First-principles data

| crystal | symmetry | functional | effective mass of electrons [m₀] |
|---|---|---|---|
| AgNb(PO4)2 | C2/m, monoclinic | r2SCAN meta-GGA | 1.70 |